DFT results

Q: What does r2SCAN meta-GGA give for the point defect Cd_Zn (site 3 of 4) in Zn6SSe5 (Pmm2) (site fraction 1/24)?
A: The calculated maximum gap around the Fermi energy is 1.861 eV and the calculated electronic gap between occupied and empty levels is 1.861 eV.

Task: estimate the r2SCAN meta-GGA result for V3Co7 (C2/m).
Answer: average DOS within approximately ±0.4 eV of the Fermi level 0.896 states/eV per atom

Q: What does r2SCAN meta-GGA give for the (11-20) surface plane of MgLuAlO4 (R3m) (5.0 Å thick film)?
A: The ionization potential (IP) is 5.42 eV.

Q: What does rev-vdW-DF2 give for the (100) surface plane of HfZrTa2Si2 (I4mm) (9.5 Å thick film) (remark: doubtful: it includes the strain energy of another functional's geometry)?
A: The surface energy γ is 2.66 J m-2.

Task: estimate the DFT (PBEsol) result for the (100) surface of YCuAs2 (I4/mmm) (3.9 Å film).
Answer: average DOS within approximately ±0.2 eV of the Fermi level 0.360 states/eV per atom

Q: What does r2SCAN meta-GGA give for Zn6Cd2SeTe7 (Pmm2)?
A: The onset of the high-absorption region (α ≥ 10/μm) is 2.616 eV, the optical reflectivity at a wavelength of 589 nm is 26.48 %, the index of refraction at 589 nm is 3.114 and the index of refraction at 193 nm is 1.825.

Q: What does r2SCAN meta-GGA give for CaCo5 (P6/mmm)?
A: The average DOS within approximately ±0.4 eV of the Fermi level is 0.912 states/eV per atom, the spin polarization near the Fermi level is -74.21 % and the highest spin moment of any atom is 1.972 Bohr magnetons.

Task: estimate the r2SCAN-L result for the point defect Zn_Al (site 1 of 2) in aluminum (P4132) (site fraction 1/40) (remark: doubtful: it includes the strain energy of another functional's geometry).
Answer: substitution energy 0.17 eV

Q: What does r2SCAN meta-GGA give for the point defect F_O in Eu2OI2 (Ibam) (site fraction 1/6)?
A: The substitution energy is 0.35 eV.

Q: What does HSE06 hybrid DFT give for the point defect Au_Zn (site 3 of 6) in Mg2Zn6S7Se (P3m1) (site fraction 1/18)?
A: The calculated maximum gap around the Fermi energy is 1.979 eV and the calculated electronic gap between occupied and empty levels is 0.000 eV.

Q: What does PET-MAD-S 1.6 (machine-learned potential) give for the (11-20) surface plane of Bi2SbTe (R-3m) (9.2 Å thick film)?
A: The surface energy γ is 0.31 J m-2.

Q: What does r2SCAN+SOC give for Au substituting for Pd (12-fold site) in LaPd8Cu4 (C2/m) (1 in 16)?
A: The average DOS within approximately ±0.4 eV of the Fermi level is 0.567 states/eV per atom.

Task: estimate the DFT (PBEsol) result for the point defect Zr_Hf in HfTi3C3N (R3m) (site fraction 1/4).
Answer: substitution energy 0.29 eV

Task: estimate the DFT (PBEsol) result for the (100) surface plane of InAu2Sb (Pmmn) (8.7 Å thick film).
Answer: vacuum work function 4.47 eV

Q: What does r2SCAN meta-GGA give for Mg2IrZn2 (C2/c)?
A: The ΔE_f is -0.29 eV/atom.

Task: estimate the DFT (PBEsol) result for the neutral point defect Ta_Ti (site 2 of 3) in Ti3TaAl2N2 (P3m1) (32-atom supercell, referenced to the pure elements).
Answer: formation energy E_f 0.84 eV